r2SCAN on r2SCAN+rVV10 geometries run on hydroxylated alpha-phase Al2O3 (0001) with 15.3 × 10¹⁴ bridging OH groups per cm², Cu atom (in C8H17Cu2N2; bonded to N and Cu, and to O of the surface; one of 2 alike) of the adsorbed product of the step O-H* + [Cu(iPr-amd)]2 → O-Cu2(iPr-amd)* + HiPr-amd (iPr-amd = N,N'-diisopropylacetamidinato), coverage = 0.73/nm2 (remark: the product may have lower forms) finished: initial-state Bader charge of Cu (no core hole) = 0.56 e, Bader charge on core-ionised Cu, counting the hole's positive charge = 1.20 e, ΔN_Bader of the adsorbate (core-hole state minus ground state, overestimates charge transfer) = 0.17, initial-state Cu 2p3/2 CLS range over like atoms (max − min) = 0.18 eV
r2SCAN on r2SCAN+rVV10 geometries run on bare (111)-oriented copper surface, surface Cu atom (bonded to H and 9 Cu, and to B of the adsorbate; 0.1 Å above the adsorbate-free surface's top heavy atom) beside the adsorbed product of the step BH3 → BH2* + H*, coverage = 1.14/nm2 (remark: the product may have lower forms) finished: initial-state Bader charge of Cu (no core hole) = 0.09 e, Bader charge on core-ionised Cu, counting the hole's positive charge = 0.60 e
r2SCAN run on Ni2Si (space group Pnma, orthorhombic), Cu at an interstitial site finished: Bader charge on Cu = -0.07 e, local magnetic moment on Cu = 0 μ_B, Ω_rel = 17.8 Å³, shortest Cu-Ni interatomic distance = 2.14 Å, shortest Cu-Si interatomic distance = 2.33 Å